DFT results

* HI on the (0001) surface of ruthenium precovered with 11.8 oxygen atoms per nm², in-plane cell area 1.02 nm²: rev-vdW-DF2 (remark: this method missed its lab check on clean surfaces; an adsorbed state may be short-lived) ΔΔE_ads vs. clean surface (positive = weaker binding) 0.22 eV
* loss of one Cl atom from adsorbed SiClI to the surface, forming SiI* and Cl*, on Si-terminated MoSi2(112) in the tetragonal phase: optB88-vdW//rev-vdW-DF2 (remark: not checked against measurements; the surface itself rearranges) ΔE_rxn (species adsorbed separately) -0.23 eV
* zirconium tin carbide MAX phase (P63/mmc), r2SCAN-relaxed structure: LAK + Boltzmann transport with a constant relaxation time (remark: the same calculation in r2SCAN missed its lab check on Hall coefficients for a constant mean free path; a component's sign depends on the scattering that is assumed) ordinary RH (B ∥ a, B → 0, 295 K) -3.90 ×10⁻¹⁰ m³/C, ordinary Hall resistivity per unit field ρH/B at 295 K for weak B along c (negative for electron-like conduction) -1.03 ×10⁻¹⁰ m³/C, orientationally averaged weak-field ordinary Hall coefficient at 295 K -2.94 ×10⁻¹⁰ m³/C
* elemental silicon-I, Fe at an interstitial site (Fe_i), charge 0, spin 1, about Td symmetry, nucleus: Si with 4 Si at 2.36 Å, 5.94 Å from the atom with the most spin, mean of 12 alike: r2SCAN on HSE06 geometries (remark: the isotropic part lacks core polarization) isotropic hyperfine constant a(²⁹Si) 0.80 MHz, ²⁹Si dipolar hyperfine coupling T (A∥ = a_iso + 2T) -0.12 MHz
* gaseous SiFCl2I, name: dichlorofluoroiodosilane: CCSD(T)//ωB97X-D3(BJ) (remark: not checked against measurements) AEA 1.02 eV, vertical detachment energy (VDE) of the anion 2.63 eV
* aqueous HF2⁻ etch step that breaks the In-N bond of [In(OH)3-NH2]⁻ (model cluster for InN in caustic solution), with 3 extra explicit water molecules and 1 M etchant, route where the new group first attaches to the metal: ωB97M-V/SMD//B3LYP-D4 (remark: this method missed its lab check; continuum solvation is poor at so high a charge; includes the metal's uptake of water; the metal may hold too few waters) electronic energy change on forming the reactant complex from the isolated reactants -139.4 kJ/mol, electronic energy of the first saddle point (In–F bond formation) measured from the separated reactants -115.7 kJ/mol, electronic energy of the first intermediate (bond intact, new non-water ligand on the metal) relative to the separated reactants -151.1 kJ/mol, ΔEel(TS2, In–F formation) vs. separated reactants -140.8 kJ/mol, Eel(INT2) − Eel(separated reactants) with the bond intact and a new non-H2O ligand on the metal -156.6 kJ/mol, electronic energy change from the separated reactants to transition state 3 (In-N bond dissociation) -125.1 kJ/mol
* MoO2Br2 on the (110) surface of molybdenum precovered with 3.6 bromine atoms per nm², in-plane cell area 1.12 nm²: rev-vdW-DF2 (remark: the layer rearranges into a higher form than its reference, and a lower one may exist; it may split as it lands) minimum Mo-Mo bond length between adsorbate and surface 2.41 angstrom, d_min(Br–Mo), adsorbate Br to surface Mo 2.76 angstrom, d_min(O–Mo), adsorbate O to surface Mo 2.04 angstrom, longest Mo-Br bond length in the adsorbate 2.72 angstrom, longest Mo-O bond length in the adsorbate 2.12 angstrom
* anatase (TiO2)_8 containing 3 substitutional Ge at Ti positions, single SQS, zero stress, space group P2, ideal anatase axes with a ≤ b: PBEsol on r2SCAN+rVV10 geometries (remark: not checked against measurements) average BEC of O along a -2.71 e, site-averaged b-axis Born effective charge of oxygen -2.71 e, mean cc component of the Born effective charge tensor of O -2.52 e
* a-Al2O3 with an OH site density of 7.2 sites/nm², reaction O-H* + MoO2Cl2 → O-MoO2Cl* + HCl at a full inhibitor layer of 1,2-ethanedithiol (bound by ethanedithiol + OH* → C2H5S2* + H2O; 2.7 per nm²), surface cell area 1.11 nm², p = 10 Pa: transition-state theory on ωB97M-V//r2SCAN+rVV10 (remark: not checked against measurements; one patch of a glass that a learned potential made; the slab has a lower form; with estimated vibrations) log10(r_net / s⁻¹) per site at 250 °C, competing reactions neglected -9.4, log10(r_net / s⁻¹) per site at 400 °C, competing reactions neglected -7.7, log10(r_net / s⁻¹) per site at 550 °C, competing reactions neglected -6.5
* amorphous In-Ga oxide (In:Ga = 2:1), In atom (bonded to 6 O at 2.08 to 2.25 Å), defect-free, quenched sample 2: r2SCAN with semicore states (remark: such values missed their lab check, which had only other elements; a learned potential made the glass) ¹¹⁵In NMR quadrupolar coupling parameter C_Q -171 MHz
* cerium-doped tetragonal-phase Hf0.5Zr0.5O2 (P42/nmc), doping level 3.12% of cation sites, zero stress, one Zr16Hf15CeO64 special quasirandom structure (SQS): DFT-PBEsol (remark: the same calculation in r2SCAN+rVV10 missed its lab check; functionals disagree widely) average low-frequency dielectric constant at constant strain 61.8, lowest principal static dielectric constant at constant strain 19.6, ε2^S (static, ε1^S ≤ ε2^S ≤ ε3^S, principal values) 80.1, highest principal component of the static clamped-strain permittivity 85.7
* bare Pt(111), inhibitor layer of ethanol (bound by EtOH → C2H5O* + ½ H2), 1.67 nm² cell, 0.6 molecules per nm²: r2SCAN+rVV10 electronic work function (eWF) 5.48 eV
* TaSi2 (tantalum disilicide) (P6222), F diffusing interstitially: RPBE on rescaled r2SCAN geometries (remark: not checked against measurements) classical energy barrier to three-dimensional migration (no ZPE) 0.52 eV, ZPE-corrected 3D migration barrier (ZPE from r2SCAN) 0.50 eV
* amorphous mixed oxide of indium, gallium and zinc in the atomic proportions 1:1:2, In atom (bonded to 6 O; 3.70 Å from the defect) at an O vacancy holding one H (charge +1; as H on metal; the missing O was bonded to 1 In, 1 Ga and 2 Zn; nearest metals Zn at 1.6 Å, In at 2.0 Å, Ga at 2.5 Å, Zn at 3.1 Å and Zn at 3.3 Å): DFT-r2SCAN (remark: such values missed their lab check, which had only other elements; a learned potential made the glass; includes a lasting rearrangement of the glass) ¹¹⁵In NMR quadrupolar coupling parameter C_Q 98 MHz, quadrupole asymmetry parameter η 0.29
* bare W(110), isopropoxodimethylaluminium adsorbed on a full inhibitor layer of bis(dimethylamino)dimethylsilane (bound by SiMe2(NMe2)2 → SiC4H12N* + C2H6N*; 1.3 per nm²), less one molecule per cell,, 1.48 nm² cell: transition-state theory on r2SCAN+rVV10 (remark: not checked against measurements; with estimated vibrations) activation energy of non-dissociative desorption at 250 °C (Arrhenius) 2.74 eV, lg(A/s⁻¹) for desorption of the undissociated molecule, T = 250 °C 19.9, log10 k_des (k_des in s⁻¹) for desorption of the intact molecule at 150 °C -12.8, log10 k_des (k_des in s⁻¹) for desorption of the intact molecule at 250 °C -6.5, log10 k_des (k_des in s⁻¹) for desorption of the intact molecule at 350 °C -2.3
* β-Si3N4(0001) surface terminated with 6.0 NH2 and 6.0 NH per nm², band of the bend of CH bonded to two C and Hf (mixed with the C-C stretch of CH bonded to two C and Hf; the highest in wavenumber of 5 such; 2 modes per cell) at the reacting site after the step N-H* + HfCp(NMe2)3 → N-Hf(C5H5)(NMe2)2* + HNMe2, in-plane cell area of 1.5 nm²: DFT-PBEsol (remark: not checked against measurements; the product may have lower forms) absolute IR intensity A per cell (E-field perpendicular to the surface) 0.4 km/mol
* V_O near the Al2O3/GaN(0001) interface, interface 1: amorphous Al2O3 on the (0001) Ga-terminated face of GaN, site 1.1 Å into the Al2O3, bonded to 2 Al + 1 Ga: HISS (remark: one site in one model; shallow levels aren't counted; includes a wider rearrangement of the stack; a lower structure may be missing) stable charge state at the VBM of GaN 2 e, stable charge state at the CBM of GaN 0.00 e
* (20-23)[1-210] STGB in hcp Zr: PBEsol + Landauer transport (remark: the same calculation in r2SCAN missed its lab check) area-specific resistance 2.50 fΩ m², R̄ 58.6 %, Landauer conductance per unit area 0.2342 ×10¹⁵ S/m²
* amorphous InGaZnO4 of low density (5.24 g/cm³), O atom (neighbours Ga at 1.83 Å (which has 4 O), Ga at 1.83 Å (4 O), In at 2.20 Å (6 O)), defect-free, quenched sample 3, 1 eV broadening, energy scale calibrated to ZnO's measured peak: r2SCAN with half a core hole (remark: such values missed their lab check; a learned potential made the glass) rising-edge energy at 0.25 Mb in the O K-edge absorption spectrum 532.89 eV, O K-edge absorption centroid position in the 528–548 eV window 539.01 eV, position of the 1st of 3 absorption peaks at the O K edge 535.4 eV, E_peak (O K-edge XAS, 2nd of 3 peaks) 537.6 eV, energy of the 3rd of 3 absorption maxima at the oxygen K edge 541.4 eV
* the aqueous cleavage of the Si-O bond of SiF3-OSiH3 (a cluster model of SiO2) by F⁻, 3 further explicit waters, etchant at 1 mol/L, associative path: DLPNO-CCSD(T)/CBS//B3LYP-D4 plus ωB97M-V/SMD solvation (remark: this method missed its lab check; rough, as its top isn't a saddle) Gibbs energy of activation at 25 °C taken as the largest increase from the reactants or any preceding minimum 56.2 kJ/mol, log10 of the pseudo-first-order Eyring rate constant per bond in s⁻¹ at 25 °C and 1 mol/L etchant 3.0
* substitutional O at the Al site 2.1 Å below the Al/Co-terminated CoAl(110) surface, O moves off-site on relaxation: BEEF-vdW on rescaled rev-vdW-DF2 geometries (remark: the same calculation in rev-vdW-DF2 missed its lab check on pure metals) energy to replace one aluminum atom with oxygen, using gaseous H2O minus H2 as the source and solid aluminum as the sink 3.91 eV, impurity segregation energy, E(this site) − E(same site type 4.1 Å deep) -0.68 eV
* reaction Sc(Me-amd)3* → Sc(Me-amd)2* + Me-amd* on Al/Sc-terminated Al3Sc(111), Me-amd: N,N'-dimethylacetamidinate: harmonic transition-state theory on rev-vdW-DF2 (remark: this method missed its lab check on barriers) log10 of the rate constant of the forward reaction in s⁻¹ at 200 °C 10.2, log10 of the rate constant of the forward reaction in s⁻¹ at 300 °C 10.6, log10 of the rate constant of the forward reaction in s⁻¹ at 400 °C 10.8, log10 kb (s⁻¹ per site, unit coverages) at 300 °C 6.8, log10 of the reactive sticking probability at 300 °C 0.0
* an SnS-type monolayer of SnSe, at -2% biaxial strain, in a form with the cell's two metals shifted opposite ways, on the polar form's lattice: DFT-r2SCAN (remark: not checked against measurements) energy difference ΔE relative to the polar phase 69.44 meV per 4-atom cell
* an O vacancy near the interface of monoclinic HfO2(001) on amorphous SiO2, 4.8 Å into the amorphous SiO2 from interface 1, at a site bonded to 2 Si: HISS (remark: one site in one model; shallow levels aren't counted) favoured charge state with the Fermi level at the valence band edge of monoclinic HfO2 2 e, lowest-energy charge state with EF at the CBM of monoclinic HfO2 0.00 e